Q: What does r²SCAN give for the (100) surface of AuAsO3 [C2/m] (4.8 Å film)?
A: The average nearest-neighbor distance is 1.800 Å, the extent of the slab's atomic coordinates along the surface normal is 4.029 Å and the minimum atomic pair distance r$_{min}$ is 1.676 Å.

Task: estimate the PBEsol result for NbW [No. 38].
Answer: E$_{form}$ -0.06 eV per atom

Q: What does PET-OMat-S (machine-learned potential) give for ScIn3GaN5 [R3m]?
A: The bulk modulus B is 128 GPa.

Task: estimate the r²SCAN result for SrAgIn$_{2}$Sn(1 0 0) surface [No. 107] (slab thickness = 9.2 Å) (remark: doubtful).
Answer: density of states N(E) averaged over approximately E$_{F}$ ± 0.2 eV 0.502 states/eV per atom

Task: estimate the r2SCAN+D3(BJ)-ATM result for YSeS [No. 1].
Answer: enthalpy of mixing ΔH$_{mix}$ from the C2/m end members YS$_{2}$ and YSe$_{2}$ 22.75 meV per atom

Q: What does r2SCAN+D3(BJ) give for Y$_{5}$ScRh$_{3}$Pd$_{3}$ [No. 44]?
A: The density of states N(E) averaged over approximately E$_{F}$ ± 0.4 eV is 0.511 states/eV per atom.

Task: estimate the LDA result for the neutral point defect Hf$_\text{Ta}$ (site 1 of 5) in HfTa$_{7}$C$_{8}$ [No. 10] (32-atom supercell, referenced to the pure elements) (remark: doubtful: it includes the strain energy of another functional's geometry).
Answer: defect formation energy -1.04 eV

Q: What does HSE12s give for Ta$_{3}$Nb$_{3}$Co$_{4}$Cu$_{2}$ [No. 139]?
A: The calculated energy gap is 0.00 eV.